LAK on r2SCAN geometries gives an O atom (bonded to 3 Ga; 2.93 Å from the defect) at an O vacancy (charge +2; the missing O was bonded to 3 Ga; nearest metals Ga at 2.2 Å, Ga at 2.3 Å, Ga at 2.3 Å, Ga at 3.4 Å and In at 3.4 Å) in amorphous indium gallium oxide with an atomic In:Ga ratio of 1:5 (remark: such values missed their lab check; a learned potential made the glass) a quadrupole coupling C_Q of ¹⁷O of 3.44 MHz.
LAK on r2SCAN geometries gives an O atom (bonded to 2 In and 1 Ga; 2.65 Å from the defect) at interstitial H (charge -1; as H on metal; nearest metals In at 2.0 Å, In at 2.0 Å, Ga at 3.0 Å, Ga at 3.2 Å and In at 3.5 Å) in amorphous indium gallium oxide with an atomic In:Ga ratio of 2:1 (remark: such values missed their lab check; a learned potential made the glass; usually not the lowest form at this charge; includes a lasting rearrangement of the glass) a quadrupole coupling C_Q of ¹⁷O of 5.10 MHz.
DFT-r2SCAN gives an O atom (bonded to 4 In; 3.36 Å from the defect) at an O vacancy (charge +2; the missing O was bonded to 3 In; nearest metals In at 2.3 Å, In at 2.7 Å, In at 2.8 Å, Zn at 2.9 Å and Zn at 3.0 Å) in amorphous indium zinc oxide with an atomic In:Zn ratio of 2:1 (remark: such values missed their lab check; a learned potential made the glass; includes a lasting rearrangement of the glass) a quadrupole coupling C_Q of ¹⁷O of 2.81 MHz and a field-gradient asymmetry η of 0.76.
LAK on r2SCAN geometries predicts that an O atom (bonded to 1 In and 2 Ga; 2.76 Å from the defect) at an O vacancy holding two H (charge +2; as one H on metal and a hydroxyl; the missing O was bonded to 2 Ga and 1 Zn; nearest metals Ga at 1.8 Å, Zn at 1.9 Å, Ga at 2.8 Å, Ga at 3.2 Å and In at 3.5 Å) in amorphous In-Ga-Zn-O (In:Ga:Zn = 10:1:1) (remark: such values missed their lab check; a learned potential made the glass) has a quadrupole coupling C_Q of ¹⁷O of 6.03 MHz.
DFT-r2SCAN predicts that an O atom (bonded to 1 In, 2 Ga and 1 Zn at 1.86 to 2.14 Å) in amorphous In-Ga-Zn-O (In:Ga:Zn = 2:1:1) (quenched structure 8, no defects) (remark: such values missed their lab check; a learned potential made the glass) has a quadrupole coupling C_Q of ¹⁷O of 2.64 MHz and a field-gradient asymmetry η of 0.63.
LAK on r2SCAN geometries gives an O atom (neighbours Ga at 1.84 Å (which has 4 O), Ga at 1.84 Å (4 O), Ga at 1.87 Å (4 O); 3.92 Å from the defect) at an O vacancy holding one H (charge +1; as H on metal; the missing O was bonded to 2 Ga and 1 Zn; nearest metals Ga at 1.8 Å, Zn at 2.1 Å, Ga at 2.7 Å, Ga at 3.6 Å and Ga at 3.6 Å) in amorphous gallium zinc oxide with an atomic Ga:Zn ratio of 2:1 (remark: such values missed their lab check; a learned potential made the glass) a quadrupole coupling C_Q of ¹⁷O of 5.29 MHz and a field-gradient asymmetry η of 0.25.
LAK on r2SCAN geometries predicts that an O atom (bonded to 2 In and 2 Zn; 2.99 Å from the defect) at an O vacancy (charge 0; the missing O was bonded to 3 In and 1 Zn; nearest metals Zn at 1.6 Å, In at 2.1 Å, In at 2.3 Å, In at 2.8 Å and In at 2.9 Å) in amorphous In-Ga-Zn-O (In:Ga:Zn = 5:1:6) (remark: such values missed their lab check; a learned potential made the glass) has a quadrupole coupling C_Q of ¹⁷O of 3.49 MHz.
DFT-r2SCAN gives an O atom (bonded to 2 In and 2 Zn; 3.60 Å from the defect) at interstitial H (charge -1; as H on metal; nearest metals Zn at 1.5 Å, Zn at 1.8 Å, Zn at 1.9 Å, Zn at 2.9 Å and Zn at 3.4 Å) in amorphous In-Ga-Zn-O (In:Ga:Zn = 2:1:3) (remark: such values missed their lab check; a learned potential made the glass; usually not the lowest form at this charge; includes a lasting rearrangement of the glass) a quadrupole coupling C_Q of ¹⁷O of -1.90 MHz and a field-gradient asymmetry η of 0.70.
LAK on r2SCAN geometries predicts that an O atom (bonded to 3 Ga; 2.52 Å from the defect) at interstitial H (charge -1; as a hydroxyl; nearest metals Ga at 2.4 Å, Ga at 2.5 Å, Ga at 2.7 Å, Ga at 2.8 Å and In at 3.2 Å) in amorphous indium gallium oxide with an atomic In:Ga ratio of 1:2 (remark: such values missed their lab check; a learned potential made the glass; it may ionize in a larger cell; metals trap two of the electrons, and in HSE06 such forms are almost never as stable as charge +1; the sign means little, as η is near 1) has a quadrupole coupling C_Q of ¹⁷O of -4.33 MHz.
DFT-r2SCAN gives an O atom (bonded to 1 Ga and 2 Zn; 1.76 Å from the defect) at interstitial H (charge +1; as a hydroxyl; nearest metals Zn at 2.4 Å, Ga at 2.5 Å, Zn at 2.6 Å, Zn at 2.6 Å and Zn at 2.8 Å) in amorphous gallium zinc oxide with an atomic Ga:Zn ratio of 1:5 (remark: such values missed their lab check; a learned potential made the glass; includes a lasting rearrangement of the glass) a quadrupole coupling C_Q of ¹⁷O of 3.82 MHz and a field-gradient asymmetry η of 0.26.
DFT-r2SCAN predicts that an O atom (bonded to 2 Ga and 1 Zn; 3.01 Å from the defect) at interstitial H (charge -1; as a hydroxyl; nearest metals Zn at 2.5 Å, Ga at 2.5 Å, Zn at 2.5 Å, Ga at 2.6 Å and Ga at 3.0 Å) in amorphous gallium zinc oxide with an atomic Ga:Zn ratio of 1:1 (remark: such values missed their lab check; a learned potential made the glass; metals trap two of the electrons; includes a lasting rearrangement of the glass) has a quadrupole coupling C_Q of ¹⁷O of 6.03 MHz and a field-gradient asymmetry η of 0.20.
HSE06 on r2SCAN geometries gives an O atom (bonded to 1 Ga and 2 Zn at 1.80 to 1.94 Å) in amorphous In-Ga-Zn-O (In:Ga:Zn = 1:3:6) (quenched structure 7, no defects) (remark: such values missed their lab check; a learned potential made the glass) a quadrupole coupling C_Q of ¹⁷O of 5.24 MHz.
LAK on r2SCAN geometries predicts that an O atom (bonded to 4 In; 2.72 Å from the defect) at an O vacancy holding one H (charge -1; as H on metal; the missing O was bonded to 3 In; nearest metals In at 1.4 Å, In at 2.2 Å, In at 2.6 Å, In at 3.6 Å and Ga at 3.8 Å) in amorphous In-Ga-Zn oxide (In:Ga:Zn = 4:1:1) (remark: such values missed their lab check; a learned potential made the glass; metals trap two of the electrons, and in HSE06 such forms are almost never as stable as charge +1; includes a lasting rearrangement of the glass) has a quadrupole coupling C_Q of ¹⁷O of -2.23 MHz.
HSE06 on r2SCAN geometries predicts that an O atom (bonded to 1 Ga and 2 Zn; 3.15 Å from the defect) at interstitial H (charge +1; as a hydroxyl; nearest metals Ga at 2.4 Å, Ga at 2.4 Å, Ga at 2.5 Å, Ga at 2.9 Å and Zn at 3.1 Å) in amorphous Ga-Zn oxide (Ga:Zn = 5:1) (remark: such values missed their lab check; a learned potential made the glass) has a quadrupole coupling C_Q of ¹⁷O of 5.10 MHz.
HSE06 on r2SCAN geometries predicts that an O atom (bonded to 2 In and 2 Zn; 2.93 Å from the defect) at an O vacancy holding two H (charge 0; as two H on metals; the missing O was bonded to 3 In; nearest metals In at 2.0 Å, In at 2.3 Å, In at 2.5 Å, Zn at 2.9 Å and In at 3.4 Å) in amorphous indium zinc oxide with an atomic In:Zn ratio of 5:1 (remark: such values missed their lab check; a learned potential made the glass) has a quadrupole coupling C_Q of ¹⁷O of -0.99 MHz.
HSE06 on r2SCAN geometries predicts that an O atom (of a hydroxyl; neighbours Ga at 1.97 Å (which has 5 O), In at 2.22 Å (6 O), In at 2.36 Å (6 O); H at 1.007 Å; 1.01 Å from the defect) at interstitial H (charge -1; as a hydroxyl; nearest metals Ga at 2.4 Å, In at 2.7 Å, Ga at 2.8 Å, Ga at 3.0 Å and Ga at 3.0 Å) in amorphous In-Ga-Zn oxide (In:Ga:Zn = 3:2:1) (remark: such values missed their lab check; a learned potential made the glass; metals trap two of the electrons, and in HSE06 such forms are almost never as stable as charge +1; the sign means little, as η is near 1) has a quadrupole coupling C_Q of ¹⁷O of 4.44 MHz and a field-gradient asymmetry η of 0.78.
HSE06 on r2SCAN geometries gives an O atom (bonded to 2 Ga and 1 Zn at 1.78 to 1.94 Å) in amorphous In-Ga-Zn oxide (In:Ga:Zn = 1:2:1) (defect-free, quenched sample 5) (remark: such values missed their lab check; a learned potential made the glass) a quadrupole coupling C_Q of ¹⁷O of 4.86 MHz.
LAK on r2SCAN geometries predicts that an O atom (bonded to 1 Ga and 3 Zn; 3.57 Å from the defect) at interstitial H (charge -1; as H on metal; nearest metals Zn at 1.6 Å, Zn at 1.7 Å, Ga at 3.0 Å, Ga at 3.1 Å and Zn at 3.6 Å) in amorphous In-Ga-Zn-O (In:Ga:Zn = 1:1:4) (remark: such values missed their lab check; a learned potential made the glass; usually not the lowest form at this charge; the sign means little, as η is near 1) has a quadrupole coupling C_Q of ¹⁷O of -1.59 MHz.
DFT-r2SCAN predicts that an O atom (bonded to 2 In and 2 Zn; 3.62 Å from the defect) at an O vacancy with one H 2.0 Å away (charge -1; as H on metal; the missing O was bonded to 3 In and 1 Zn; the metals nearest to the vacant site are Zn at 1.5 Å, In at 2.0 Å, In at 2.3 Å, In at 2.8 Å and In at 3.0 Å) in amorphous indium zinc oxide with an atomic In:Zn ratio of 1:1 (remark: such values missed their lab check; a learned potential made the glass; it may ionize in a larger cell; metals trap two of the electrons, and in HSE06 such forms are almost never as stable as charge +1) has a quadrupole coupling C_Q of ¹⁷O of 4.31 MHz and a field-gradient asymmetry η of 0.29.
HSE06 on r2SCAN geometries predicts that an O atom (bonded to 2 In, 1 Ga and 1 Zn at 1.91 to 2.17 Å) in amorphous In-Ga-Zn-O (In:Ga:Zn = 1:1:2) (quenched structure 7, no defects) (remark: such values missed their lab check; a learned potential made the glass) has a quadrupole coupling C_Q of ¹⁷O of -1.11 MHz.
LAK on r2SCAN geometries predicts that an O atom (bonded to 2 In and 1 Ga; 3.62 Å from the defect) at interstitial H (charge +1; as a hydroxyl; nearest metals Ga at 2.3 Å, Ga at 2.6 Å, In at 2.6 Å, In at 3.0 Å and Ga at 3.0 Å) in amorphous In-Ga-Zn oxide (In:Ga:Zn = 2:3:1) (remark: such values missed their lab check; a learned potential made the glass) has a quadrupole coupling C_Q of ¹⁷O of 4.55 MHz.
LAK on r2SCAN geometries predicts that an O atom (neighbours Ga at 1.82 Å (which has 4 O), Zn at 1.91 Å (5 O), Zn at 1.91 Å (4 O); 3.08 Å from the defect) at an O vacancy holding two H (charge 0; as two H on metals; the missing O was bonded to 1 Ga and 3 Zn; nearest metals Zn at 2.0 Å, Ga at 2.2 Å, Zn at 2.3 Å, Zn at 2.3 Å and Ga at 3.3 Å) in amorphous gallium zinc oxide with an atomic Ga:Zn ratio of 1:2 (remark: such values missed their lab check; a learned potential made the glass) has a quadrupole coupling C_Q of ¹⁷O of 3.95 MHz and a field-gradient asymmetry η of 0.75.
LAK on r2SCAN geometries gives an O atom (neighbours Zn at 1.90 Å (which has 4 O), Zn at 1.95 Å (4 O), In at 2.08 Å (5 O), Zn at 2.15 Å (3 O); 3.63 Å from the defect) at an O vacancy with one H 4.3 Å away (charge +1; as H on metal; the missing O was bonded to 2 In and 1 Ga; the metals nearest to the vacant site are Ga at 1.9 Å, In at 2.4 Å, In at 2.9 Å, Zn at 3.3 Å and Zn at 4.0 Å) in amorphous InGaZnO4 with a low mass density of 4.75 g cm⁻³ (remark: such values missed their lab check; a learned potential made the glass; the sign means little, as η is near 1) a quadrupole coupling C_Q of ¹⁷O of -2.11 MHz and a field-gradient asymmetry η of 0.91.
HSE06 on r2SCAN geometries gives an O atom (bonded to 3 Ga at 1.84 to 1.95 Å) in amorphous Ga2O3 (defect-free, quenched sample 6) (remark: such values missed their lab check; a learned potential made the glass) a quadrupole coupling C_Q of ¹⁷O of 5.07 MHz.